DFT results

Compound & Space group & System & Functional & Remark & Result \\
\hline
CuIrMo$_6$ & P4/mmm, no. 123 & - & PET-OMAD-S (machine-learned potential) & doubtful: it relaxed to a cell whose proportions differ from the given one's by over 8% & formation energy from the elements 0.11 eV atom⁻¹ \\
TiHfSi (001) surface & Cmcm, no. 63 & film thickness 10.7 Å & LDA & doubtful: it includes the strain energy of another functional's geometry & surface energy per unit area 1.72 J/m² \\